Simulation summary

Q: What does DFT-PBEsol give for Co4NiCu in Cm (remark: doubtful: it includes the strain energy of another functional's geometry)?
A: The energy relative to the composition-weighted average of Co5Cu and Ni5Cu in their Cm forms is -10.93 meV atom⁻¹.